Calculated properties

* gas-phase protolysis Pt(CH3)(NH2)(cod) + NH3 → Pt(NH2)2(cod) + CH4, cod: 1,5-cyclooctadiene: PW6B95-D3(BJ)//ωB97X-D3(BJ) (remark: the same calculation in ωB97M-V missed its lab check on transition metals' reaction enthalpies) Δ_rH(298 K) -2.7 kJ mol⁻¹